Calculated properties

## double perovskite Ca2LuNbO6
r2SCAN meta-GGA results
modulus of elasticity in shear: 88 GPa
E: 223 GPa

## Hg5TeS4 (I-4m2)
r²SCAN+rVV10 results
E_f: -0.17 eV/atom